Calculated properties

monoclinic O12TaTi5 (C2/m), neutral V_Ti (site 3 of 3), 36-atom supercell, elemental reference states
functional: WC
remark: doubtful: it includes the strain energy of another functional's geometry
formation energy: 9.50 eV

orthorhombic CaIn2LaNi4 (Pmm2), neutral V_La, 32-atom supercell, elemental reference states
functional: DFT (LDA)
remark: doubtful: it includes the strain energy of another functional's geometry
formation energy: 3.62 eV